According to r2SCAN+rVV10, Bi2MgNi2Zr [Fdd2] has a calculated max. energy gap near E_F of 0.268 eV and a calculated gap between the highest occupied and lowest unoccupied levels of 0.268 eV.

At the PBEsol level, Co-site Zn in BaCo2Ge2 [I4/mmm] (Zn doping level: 10%) shows an average DOS within approximately ±0.4 eV of the Fermi level of 0.681 states/eV per atom.